Calculated properties

Within r²SCAN, LiLaMg11 in C2/m is found to have an EFG Vzz (Li) of -0.06 ×10²¹ V/m², a Li quadrupolar asymmetry parameter ηQ of 0.11, a magnitude of CQ(Li) of 0.056 MHz, a highest NQR transition frequency for Li of 0.028 MHz, an EFG Vzz (La) of 3.62 ×10²¹ V/m² and a La quadrupolar asymmetry parameter ηQ of 0.30. Within r²SCAN, orthorhombic ordered ZnGa₀.₈Al₀.₂ in Pmmn is found to have an EFG Vzz (Al) of -0.58 ×10²¹ V/m², an Al quadrupolar asymmetry parameter ηQ of 0.58, a magnitude of CQ(Al) of 2.05 MHz and a highest NQR transition frequency for Al of 0.581 MHz. tetragonal Fe₅RhIr₂ in I4/mmm was studied in r²SCAN, where its EFG Vzz (Rh) equals -1.72 ×10²¹ V/m² and its Rh quadrupolar asymmetry parameter ηQ equals 0.00. monoclinic Tl₄BiF₇ in C2/m was studied in r2SCAN+rVV10, where its EFG Vzz (Bi) equals 19.0 ×10²¹ V/m², its Bi quadrupolar asymmetry parameter ηQ equals 0.44, its magnitude of CQ(Bi) equals 194 MHz and its highest NQR transition frequency for Bi equals 31.8 MHz. Within r2SCAN+rVV10, monoclinic TlCePdSe₃ in P2₁/m is found to have an EFG Vzz (Tl) of -3.66 ×10²¹ V/m² and a Tl quadrupolar asymmetry parameter ηQ of 0.21. triclinic TlFe₂AuCl₈ in P-1 was studied in r2SCAN+U+rVV10, where its EFG Vzz (Tl) equals -8.46 ×10²¹ V/m², its Tl quadrupolar asymmetry parameter ηQ equals 0.69, its EFG Vzz (Fe) equals 4.65 ×10²¹ V/m² and its Fe quadrupolar asymmetry parameter ηQ equals 0.37. Within r²SCAN, orthorhombic HfNb₈B₁₂ in Immm is found to have an EFG Vzz (Hf) of 6.32 ×10²¹ V/m², a Hf quadrupolar asymmetry parameter ηQ of 0.14, a magnitude of CQ(Hf) of 515 MHz and a highest NQR transition frequency for Hf of 110 MHz. Within r2SCAN+rVV10, tetragonal BaSr₂BiN in P4/mmm is found to have an EFG Vzz (Ba) of -29.9 ×10²¹ V/m², a Ba quadrupolar asymmetry parameter ηQ of 0.00, a magnitude of CQ(Ba) of 171 MHz, a highest NQR transition frequency for Ba of 85.4 MHz, an EFG Vzz (Sr) of -20.1 ×10²¹ V/m² and a Sr quadrupolar asymmetry parameter ηQ of 0.01. Within r²SCAN, tetragonal Ti₅GaAl₂ in I4/mmm is found to have an EFG Vzz (Ga) of -0.52 ×10²¹ V/m², a Ga quadrupolar asymmetry parameter ηQ of 0.00, a magnitude of CQ(Ga) of 2.17 MHz, a highest NQR transition frequency for Ga of 1.09 MHz, an EFG Vzz (Al) of -2.42 ×10²¹ V/m² and an Al quadrupolar asymmetry parameter ηQ of 0.00. Within r2SCAN+rVV10, monoclinic Ba₄GeI₄ in C2/m is found to have an EFG Vzz (Ge) of 1.77 ×10²¹ V/m², a Ge quadrupolar asymmetry parameter ηQ of 0.36, a magnitude of CQ(Ge) of 8.39 MHz and a highest NQR transition frequency for Ge of 1.38 MHz. monoclinic KCuMnCl₆ in C2 was studied in r2SCAN+U+rVV10, where its EFG Vzz (K) equals -1.35 ×10²¹ V/m², its K quadrupolar asymmetry parameter ηQ equals 0.15, its magnitude of CQ(K) equals 1.97 MHz, its highest NQR transition frequency for K equals 0.987 MHz, its EFG Vzz (Cu) equals -15.3 ×10²¹ V/m² and its Cu quadrupolar asymmetry parameter ηQ equals 0.02. Within r²SCAN, tetragonal CaFe₂P₂ in I4/mmm is found to have an EFG Vzz (Ca) of -0.80 ×10²¹ V/m², a Ca quadrupolar asymmetry parameter ηQ of 0.18, a magnitude of CQ(Ca) of 0.785 MHz, a highest NQR transition frequency for Ca of 0.168 MHz, an EFG Vzz (Fe) of 2.12 ×10²¹ V/m² and a Fe quadrupolar asymmetry parameter ηQ of 0.30. MgPaSbO6 in P-31c was studied in r²SCAN, where its EFG Vzz (Sb) equals 2.22 ×10²¹ V/m², its Sb quadrupolar asymmetry parameter ηQ equals 0.00, its magnitude of CQ(Sb) equals 29.2 MHz, its highest NQR transition frequency for Sb equals 8.76 MHz, its EFG Vzz (O) equals 7.85 ×10²¹ V/m² and its O quadrupolar asymmetry parameter ηQ equals 0.45. Within r²SCAN, trigonal Cs₃LaSb₂O₆ in P-3m1 is found to have an EFG Vzz (La) of 0.51 ×10²¹ V/m², a La quadrupolar asymmetry parameter ηQ of 0.00, a magnitude of CQ(La) of 2.52 MHz, a highest NQR transition frequency for La of 0.540 MHz, an EFG Vzz (Sb) of -29.2 ×10²¹ V/m² and a Sb quadrupolar asymmetry parameter ηQ of 0.00. Within r²SCAN, tetragonal Lu₂MnO₂Se₂ in P-4m2 is found to have an EFG Vzz (Lu) of 18.9 ×10²¹ V/m², a Lu quadrupolar asymmetry parameter ηQ of 0.13, a magnitude of CQ(Lu) of 1594 MHz, a highest NQR transition frequency for Lu of 341 MHz, an EFG Vzz (Mn) of -2.02 ×10²¹ V/m² and a Mn quadrupolar asymmetry parameter ηQ of 0.00. Within r²SCAN, hexagonal LuAgSn in P-62m is found to have an EFG Vzz (Lu) of 7.93 ×10²¹ V/m², a Lu quadrupolar asymmetry parameter ηQ of 0.99, a magnitude of CQ(Lu) of 669 MHz, a highest NQR transition frequency for Lu of 128 MHz, an EFG Vzz (Ag) of -0.73 ×10²¹ V/m² and an Ag quadrupolar asymmetry parameter ηQ of 0.25.